Ba2LaNbO6 (R-3)
functional: DFT (r2SCAN)
ΔH_f: -3.31 eV atom⁻¹